{"compound": "monoclinic HfO2", "space_group": "P21/c", "system": "Al on Hf's site next to interstitial Cu, charge -2, atom: Al with 5 O at 1.86 to 1.99 Å and 1 Cu at 2.56 Å, part of the defect", "method": "r2SCAN meta-GGA", "ground-state q_Bader(Al) [e]": 2.51}
{"compound": "Ge(100)-(2×1), with one OH and one H on each dimer, and every OH on the same side of the row", "system": "Al atom (in AlCl2; bonded to 2 Cl, and to 2 O of the surface) of the adsorbed product of the step O-H* + AlCl3 → O-AlCl2* + HCl, coverage 0.78 per nm²", "method": "r2SCAN on r2SCAN+rVV10 geometries", "remark": "the product may have lower forms", "Bader atomic charge q(Al) in the electronic ground state [e]": 2.44, "Bader charge of Al with the core hole (hole charge included) [e]": 2.76, "ΔN_Bader of the adsorbate (core-hole state minus ground state, overestimates charge transfer)": 0.30}
{"compound": "bare GaN(101̄0) surface", "system": "Al atom (bonded to 2 C, and to N of the surface) of intact adsorbed AlMe3, coverage 1.01 per nm²", "method": "r2SCAN on r2SCAN+rVV10 geometries", "remark": "partly dissociated, with a bond stretched by over 18%; at best metastable, as a reacted form is lower", "Bader atomic charge q(Al) in the electronic ground state [e]": 2.30, "Bader charge of Al with the core hole (hole charge included) [e]": 2.35, "ΔN_Bader of the adsorbate (core-hole state minus ground state, overestimates charge transfer)": 0.31}
{"compound": "bare AlN(10-10)", "system": "surface Al atom (bonded to 3 N, and to F of the adsorbate; level with the adsorbate-free surface's top heavy atom; one of 2 alike) beside reacted XeF2 (split into Xe (on Al) and 2 × F (on Al)), coverage 1.08 per nm²", "method": "r2SCAN on r2SCAN+rVV10 geometries", "remark": "other products may be lower; less sure, as electrons probably drifted into a level that the hole pulls down", "Bader charge of Al with the core hole (hole charge included) [e]": 2.81}